Relaxed structures from a DFT study of N on O's site next to Ta on Zr's site in ZrO2 (P21/c); on the O site with 4 Zr at a mean 2.21 Å

They can include metastable forms, forms that only their symmetry keeps from distorting, and reference structures, such as a clean host or a free molecule. Many lattices were held, and may come from another functional. Learned potentials proposed many of the starting structures, and made any amorphous part.

A supercell with the defect (1 N, 95 O, 1 Ta and 47 Zr atoms, charge -1, net moment 1 μB), relaxed in HSE06:
144
Lattice="-4.2917 -10.4497 -5.2508 4.2917 -10.4497 5.2508 -11.1685 5.2249 5.2802" pbc="T T T"
Zr -3.404 -10.26 -3.764
O -4.962 -9.114 -2.743
O -4.507 -11.789 -2.468
O -4.493 -6.576 -2.499
O -2.603 -14.766 -1.847
O -2.615 -9.558 -1.818
O -7.779 -9.548 -1.82
O -2.621 -4.336 -1.84
Zr -6.063 -10.671 -1.516
Zr -6.06 -5.45 -1.519
Zr -3.816 -13.287 -1.1
Zr -8.974 -8.061 -1.088
Zr -3.808 -8.075 -1.103
O -2.105 -17.382 -0.786
O -7.265 -12.154 -0.772
O -2.104 -12.166 -0.782
O -12.467 -6.928 -0.793
O -7.265 -6.936 -0.776
O -2.104 -6.947 -0.785
O -0.23 -19.599 -0.128
O -5.379 -14.402 -0.119
O -0.225 -14.402 -0.128
O -10.54 -9.177 -0.109
O -5.382 -9.179 -0.111
O -0.218 -9.185 -0.118
O -10.534 -3.962 -0.107
O -5.4 -3.955 -0.112
O -0.215 -3.979 -0.136
O -4.93 -11.719 0.145
O -10.11 -6.501 0.138
O -4.928 -6.494 0.128
O -3.045 -13.969 0.792
O -8.205 -8.735 0.805
O -3.049 -8.741 0.803
O -13.342 -3.522 0.799
O -8.212 -3.508 0.814
O -3.046 -3.542 0.779
Zr -1.329 -18.074 1.104
Zr -6.495 -12.838 1.116
Zr -1.337 -12.841 1.107
Zr -11.671 -7.614 1.11
Zr -6.49 -7.613 1.109
Zr -1.333 -7.627 1.109
Zr -11.65 -2.394 1.121
Zr -6.503 -2.386 1.123
Zr -1.301 -2.362 1.08
Zr -4.245 -15.455 1.536
Zr 0.911 -15.45 1.522
Zr -9.403 -10.224 1.544
Zr -4.247 -10.23 1.539
Zr -9.41 -5.008 1.546
Zr -4.236 -4.997 1.527
Zr 0.912 -5.007 1.518
Zr -4.245 0.215 1.541
Zr 0.939 -10.242 1.555
O -2.536 -16.575 1.845
O -2.545 -11.358 1.849
O -7.695 -6.125 1.847
O -2.531 -6.133 1.843
O -7.691 -11.344 1.856
O -12.823 -6.125 1.869
O -7.706 -0.884 1.862
O -2.548 -0.902 1.857
O -5.805 -14.327 2.513
O -0.66 -14.34 2.501
O -10.972 -9.102 2.516
O -5.812 -9.106 2.519
O -0.649 -9.121 2.506
O -10.963 -3.881 2.528
O -5.81 -3.881 2.513
O -0.644 -3.89 2.503
O -5.82 1.346 2.515
O -5.353 -17.019 2.766
O -10.51 -11.789 2.776
O -5.363 -11.789 2.773
O -0.216 -11.801 2.759
O -10.501 -6.566 2.777
O -5.361 -6.573 2.753
O -0.198 -6.581 2.754
O -10.518 -1.344 2.78
O -5.378 -1.336 2.771
O -8.614 -14.754 3.415
O -3.479 -14.774 3.43
O -3.477 -9.553 3.428
O 1.69 -9.57 3.43
O -8.635 -9.546 3.433
O -8.631 -4.326 3.433
O -3.477 -4.326 3.424
O -8.685 0.917 3.463
Zr -6.943 -15.907 3.738
Zr -1.769 -10.678 3.739
Zr -6.92 -5.447 3.736
Zr -1.76 -5.449 3.727
Zr -12.074 -10.673 3.755
Zr -6.926 -10.671 3.751
Zr -12.082 -5.447 3.757
Zr -12.079 -0.229 3.756
Zr -6.962 -0.203 3.752
Zr -9.829 -13.291 4.174
Zr -4.683 -13.286 4.17
Zr 0.479 -13.293 4.169
Zr -9.832 -8.053 4.174
Zr -4.672 -8.057 4.163
Zr 0.501 -8.085 4.151
Zr -9.834 -2.841 4.18
Zr -4.676 -2.828 4.16
Ta -9.914 2.449 4.218
O -8.122 -12.154 4.484
O -2.977 -12.16 4.482
O 2.128 -12.15 4.482
O -8.121 -6.933 4.484
O -2.963 -6.942 4.462
O -8.128 -1.716 4.488
O -1.084 -9.184 5.133
O -6.241 -3.953 5.138
O -6.242 -9.177 5.155
O -10.939 -11.712 5.404
O -5.794 -11.715 5.402
O -0.653 -11.722 5.396
O -10.936 -6.501 5.415
O -5.784 -6.49 5.364
O -0.635 -6.49 5.383
O -10.941 -1.282 5.41
O -5.797 -1.265 5.398
N -10.879 3.916 5.386
O -3.906 -3.499 6.044
O -9.089 1.721 6.029
O -9.054 -8.746 6.058
O -3.906 -8.729 6.055
O 1.24 -8.733 6.055
O -9.05 -3.528 6.069
Zr -7.341 -7.618 6.372
Zr -2.193 -7.612 6.359
Zr -7.346 -2.397 6.381
Zr -5.114 -10.203 6.82
Zr -5.103 -5.004 6.782
O -8.551 -11.352 7.111
O -8.532 -6.167 7.137
O -3.368 -6.099 7.077
O -8.545 -0.902 7.111
O -6.689 -9.087 7.806
O -6.655 -3.884 7.774
O -6.105 -6.566 7.966
Zr -7.704 -5.527 9.04
